Computed values

the reaction P(CH3)2* → PCH3* + CH3* on Al-terminated θ-CuAl2(001); RPBE//rev-vdW-DF2 (remark: not checked against measurements); energy of reaction with all species adsorbed separately: -0.48 eV
CoSi₂(111) without adsorbates, its outer trilayer consisting of one Co plane between two Si planes, Cl atom (bonded to Si and Co of the surface) of reacted HfCl4 (split into Cl3Hf (on Co and Si) and Cl (on Co and Si)), coverage 0.91 per nm²; RPBE ΔSCF on r²SCAN+rVV10 geometries (remark: its lab check passed, but had no case like this; other products may be lower); E_B(Cl 2p3/2) (E_F = 0, calibrated to one experimental line): 198.86 eV